Simulation summary

Calculations on the gas-phase reaction [Al(OSiMe3)3]2 → 2 Al(OSiMe3)3 with a collision-limit estimate on r2SCAN-D4//PBE0-D3(BJ) (remark: not checked against measurements) yield a log10 of an upper bound on the high-pressure rate constant in s⁻¹ (200 °C) of -10.9, a log10 of an upper bound on the high-pressure rate constant in s⁻¹ (300 °C) of -5.1 and a log10 of an upper bound on the high-pressure rate constant in s⁻¹ (400 °C) of -1.1.
Calculations on the Ti-P pair (Ti on Al's site and P on Al's site) in cubic Al (Fm$\bar{3}$m) (108-atom host supercell) with r2SCAN (remark: this method missed its lab check on indium's pairs in Cu and Ag) yield a binding energy (of the most stable configuration found, positive if they attract) of 0.179 eV.
With HSE06, we obtain for the F dopant at the O site of amorphous Ga-Zn-O with cation ratio Ga:Zn = 1:5 (O site originally coordinated by Ga (1.82 Å) and three Zn (1.94, 2.07, 2.11 Å), E$_{F}$ at the CBM, referenced to ½F$_{2}$ and ½O$_{2}$) (remark: a learned potential made the glass; not checked against measurements; one site in one model) a formation energy (charge +1) of -0.56 eV.
Calculations on a C atom (bonded to 2 H at 1.08 to 1.10 Å and 2 Si at 1.94 to 1.98 Å; bonded to the added H; 0.7 Å into the amorphous SiO2 from the interface at the Si face (0001) of 4H-SiC) at interstitial H (charge +1; 1.6 Å into the amorphous SiO2 from the interface at the Si face (0001) of 4H-SiC) in a stack of nitrided SiO$_{2}$ on the (0001) and (000-1) faces of 4H-SiC with HSE06 (remark: one small model of the interface) yield an intrinsic-atomic-orbital (IAO) charge of C (ground state) of -0.79 e.
With r2SCAN+rVV10//rev-vdW-DF2, we obtain for CH$_{3}$CH$_{2}$C(C)O* on Mo(321) (remark: the same calculation in rev-vdW-DF2 missed its lab check) a formation energy (against CH4(g), H2O(g) and H2(g)) of 1.92 eV.
With ωB97M-V//ωB97X-D3(BJ), we obtain for the unimolecular decomposition AsO$_{2}$I⁻ → O⁻ + AsOI in vacuum (remark: not checked against measurements) a dissociation energy at 0 K of 4.50 eV.
With DD-r2SCAN, we obtain for Tc on Ga's site in wurtzite GaN (P63mc) (in its lowest form at each charge) (remark: not checked against measurements) a relaxation volume (charge +1, Fermi level at the valence band top) of 3.5 Å³, a relaxation volume (charge +1, Fermi level at the conduction band bottom) of 9.6 Å³, a slope of the formation energy with tensile biaxial strain in the (001) plane (charge +1, Fermi level at the valence band top) of -130 meV/%, a slope of the formation energy with tensile strain under uniaxial stress along [100] (charge +1, Fermi level at the valence band top, minimum over orientations) of -49 meV/% and a slope of the formation energy with tensile strain under uniaxial stress along [100] (charge +1, Fermi level at the valence band top, maximum over orientations) of -41 meV/%.
With transition-state theory on r2SCAN+rVV10, we obtain for the reaction Si (adatom) + Ga (top layer) → Si (top layer) + Ga (adatom) (an adatom's exchange into the top layer) on bare GaN(11$\bar{2}$0) surface (surface cell area 1.14 nm²) (remark: not checked against measurements; its electronic state is in doubt) a log10 of the rate constant of crossing the barrier in s⁻¹ (700 °C) of 8.3, a log10 of the rate constant of crossing the barrier in s⁻¹ (900 °C) of 9.1 and a log10 of the rate constant of crossing the barrier in s⁻¹ (1100 °C) of 9.6.
Calculations on a free-standing 0.38 nm thick (110) film of NiSi2 (Fm-3m) (2 atomic layers) with RPBE on rescaled r2SCAN geometries (remark: this method missed its lab check on elements' work functions) yield a work function of 4.36 eV.
Calculations on an O atom (neighbours Ga at 1.85 Å (which has 4 O), Ga at 1.89 Å (3 O), Ga at 2.02 Å (5 O); 3.1 Å from the defect) at an O vacancy (charge +1; the missing O was bonded to 3 Ga; nearest metals Ga at 1.9 Å, Ga at 2.0 Å, Ga at 2.2 Å, Ga at 3.1 Å and Ga at 3.3 Å) in amorphous Ga2O3 with HSE06 on r2SCAN geometries (remark: a learned potential made the glass; this form is never the stable one in HSE06) yield a net s spin on the atom (in its PAW sphere) of 0.007 electrons and a net p spin on the atom (in its PAW sphere) of 0.044 electrons.
With transition-state theory on HSE06-D3(BJ)//r2SCAN+rVV10, we obtain for the reaction Ta-O-H* + HfCl4 → Ta-O-HfCl3* + HCl (next cycle's ligand exchange; following O-H* + TaCl5 → O-TaCl4* + HCl and then O-TaCl4* + H2O → O-TaCl3(OH)* + HCl and then O-TaCl3(OH)* + H2O → O-TaCl2(OH)2* + HCl and then O-TaCl2(OH)2* + H2O → O-TaCl(OH)3* + HCl and then O-TaCl(OH)3* + H2O → O-Ta(OH)4* + HCl; the grafted Ta is bonded to one O and one OH of the surface) on α-cristobalite SiO$_{2}$(101) surface with a single-silanol density of 4.9 nm⁻² (surface cell area 1.63 nm²) (remark: r2SCAN+rVV10 missed its lab check on barriers; a higher saddle may lie on the way; the products lie above the transition state) a log10 of the rate constant of crossing the barrier in s⁻¹ (from the adsorbed state, 100 °C) of -1.0, a log10 of the rate constant of crossing the barrier in s⁻¹ (from the adsorbed state, 200 °C) of 1.9, a log10 of the rate constant of crossing the barrier in s⁻¹ (from the adsorbed state, 300 °C) of 3.8 and a log10 of the rate constant of crossing the barrier in s⁻¹ (from the adsorbed state, 400 °C) of 5.1.
With r2SCAN-D4/SMD//B3LYP-D4 with 12 explicit outer waters, we obtain for the complex formation step C$_{2}$H$_{7}$NO + [Ga(C$_{2}$H$_{7}$NO)(H$_{2}$O)$_{4}$]³⁺ ⇌ [Ga(C$_{2}$H$_{7}$NO)(C$_{2}$H$_{8}$NO)(OH)(H$_{2}$O)$_{2}$]³⁺ + H$_{2}$O in aqueous medium (ligand, in any protonation state: ethanolamine) (remark: the same calculation in ωB97M-V/SMD missed its lab check; the method's mean absolute error on like measurements is 1.9 log units) a log10 of the binding constant at 25 °C of 2.6.